* CaLuThB3N6 [P-1], wavelength: 589: HSE06 with independent particles, at long wavelengths independent-particle refractive index n(λ → ∞) from the HSE06 band structure 2.27, Δn(ω→0) (IPA on HSE06 bands) 0.121